| compound | functional | remark | standard deviation over samples of the long-range migration barrier from the deepest site (charge +2) [eV] |
|---|---|---|---|
| oxygen vacancy (V_O) in low-density amorphous InGaZnO4 (ρ = 5.53 g/cm³) | DD-PBE0 | a learned potential made the glass; not checked against measurements | 0.18 |